Computed values

tetragonal Ni12Ga3As (P4/mmm)
functional: r²SCAN
elastic shear modulus: 97.3 GPa
Young's modulus: 252 GPa
Poisson's ratio: 0.29
theoretical density: 9.25 g cm⁻³
bulk modulus (K): 204 GPa
universal anisotropy index A^U: 0.44

orthorhombic Pd2Pt5Ag (Pbam)
functional: r²SCAN
Drude plasma frequency: 4.26 eV
rms band velocity at the Fermi level: 2.69 ×10⁵ m/s
ρλ: 8.90 ×10⁻¹⁶ Ω m²
lowest free-carrier plasma energy: 4.05 eV
maximum plasma frequency: 4.52 eV
best-axis ρλ: 7.77 ×10⁻¹⁶ Ω m²